Calculated properties

crystal, case, theory, calculated Eg (direct) [eV]
ordered In0.5Ga0.5Se0.5Te0.5, "two-dimensional (2D) nanosheet, isotropic in-plane strain of +1.2%", GGA-PBE, 0.529